Computed values

- calcium metatantalate in Pm-3, #200, n-type carriers: HSE06 with spin–orbit coupling largest ratio of power factor to scattering time at 300 K with a thermopower of at least 100 μV/K in magnitude 11 ×10¹⁰ W/(m K² s), largest ratio of power factor to scattering time at 600 K with a thermopower of at least 100 μV/K in magnitude 37 ×10¹⁰ W/(m K² s)
- Al₂Se₅ in C2/m, #12, n-type carriers: HSE06 with spin–orbit coupling maximum power factor per unit relaxation time (PF/τ) at 300 K 11 ×10¹⁰ W/(m K² s), maximum power factor per unit relaxation time (PF/τ) at 600 K 27 ×10¹⁰ W/(m K² s), maximum power factor per unit relaxation time (PF/τ) at 900 K 37 ×10¹⁰ W/(m K² s)
- C₂₀H₂₆O₁₆Zn₂ in P-1, #2, free holes: HSE06 with spin–orbit coupling (remark: The holes are so heavy that they may hop rather than move in bands, which the calculation assumes) maximum power factor per unit relaxation time (PF/τ) at 300 K 6.2 ×10¹⁰ W/(m K² s), maximum power factor per unit relaxation time (PF/τ) at 600 K 6.8 ×10¹⁰ W/(m K² s), maximum power factor per unit relaxation time (PF/τ) at 900 K 6.0 ×10¹⁰ W/(m K² s)
- Ba2MgSbAs in Cmc21, holes: r2SCAN with spin–orbit coupling (remark: The undoped crystal's own electrons and holes change the coefficient by 10 μV/K or more up to 10¹⁸ per cm³ at 900 K, and the second set's often at heavier doping and lower temperature too. Those values hang on the gap, and on giving electrons and holes the same relaxation time. r2SCAN usually makes a gap too narrow. HSE06 gives these bands a gap of 1.24 eV) maximum power factor per unit relaxation time (PF/τ) at 300 K 5.0 ×10¹⁰ W/(m K² s), maximum power factor per unit relaxation time (PF/τ) at 600 K 14 ×10¹⁰ W/(m K² s), maximum power factor per unit relaxation time (PF/τ) at 900 K 21 ×10¹⁰ W/(m K² s)